Computed values

Compound  Space group  Case  Method  Remark  Result
N dopant at the O site of amorphous In-Zn-O with cation ratio In:Zn = 1:3  -  n-type limit (EF at the CBM), ½N2 and ½O2 reservoirs, O site with pre-defect bonds Zn–O 1.95, 1.98, 2.01 Å and In–O 2.22 Å  HSE06 (relaxed in HSE06)  a learned potential made the glass; not checked against measurements, and a related check on crystals missed; one site in one model  formation energy in charge state +1 5.73 eV; formation energy in charge state 0 4.76 eV; formation energy in charge state -1 3.63 eV
CoAl  Pm-3m  free-standing 1.2 nm thick (110) film, 6 atomic layers  GGA-PBEsol  not checked against measurements  formation energy per atom relative to the parent bulk crystal at 0 K 0.283 eV per atom; (E − E_bulk)/A at 0 K (A the nominal surface area) 2.41 J m-2